Simulation summary

Q: What does rev-vdW-DF2 give for the band of the O-H stretch of weakly hydrogen-bonded OH bonded to Si (the lower in wavenumber of 2 such; 3 modes per cell) at the reacting site before the step O-H* + Si(nPr)(OMe)3 → O-Si(nPr)(OMe)2* + MeOH on α-cristobalite SiO2(101) surface with 4.9 single silanol groups per nm² (1.6 nm² per periodic cell)?
A: The avg. bond length (stretching bonds) is 0.981 Å.

Q: What does r²SCAN with half a core hole give for an O atom (neighbours Zn at 1.93 Å (which has 4 O), Zn at 1.99 Å (4 O), Zn at 2.00 Å (4 O), Zn at 2.05 Å (4 O)) in amorphous phase of In-Ga-Zn-O with 1:1:4 cation stoichiometry (pristine, quenched model 6, 1 eV broadening, energies calibrated against the measured ZnO peak) (remark: such values missed their lab check; a learned potential made the glass)?
A: The onset energy of the oxygen K-edge NEXAFS spectrum at the 0.25 Mb level is 532.22 eV, the O K-edge XAS centroid (528–548 eV) is 538.80 eV, the O K-edge XAS peak position (1st of 2 peaks) is 536.5 eV and the O K-edge XAS peak position (peak 2 of 2) is 542.3 eV.